DFT results

DFT (r2SCAN) gives an O atom (bonded to 3 In at 2.08 to 2.26 Å) in low-density a-InGaZnO$_{4}$ (ρ = 5.24 g/cm³) (quenched structure 5, no defects) (remark: such values missed their lab check; a learned potential made the glass) a ¹⁷O quadrupole coupling constant (C_Q) of -2.20 MHz and a η (EFG) of 0.60.